- monoclinic ordered Rb1.5K0.5CaPb in Pm, (100) biaxial strain, ε = +1.5%: GGA-PBEsol atomic volume 50 Å^3/atom
- orthorhombic MnCu2Pt2Pd4 in Imm2: GGA-PBEsol atomic volume 14 Å^3/atom
- rhombohedral LiHgSeH in R-3m: GGA-PBEsol atomic volume 18 Å^3/atom
- orthorhombic Cr2RuPt in Pmmm: r²SCAN atomic volume 13 Å^3/atom
- trigonal ordered Al0.5Ga0.5N in P3m1, external pressure of 3 GPa: PET-OMat-S (machine-learned potential) atomic volume 11 Å^3/atom
- SrCaAg2O4 in P-1: GGA-PBEsol atomic volume 14 Å^3/atom
- tetragonal Fe7Co in I4/mmm: SevenNet-0 (machine-learned potential) atomic volume 11 Å^3/atom
- NaCuBi2O2S2 in P-4m2: LDA atomic volume 17 Å^3/atom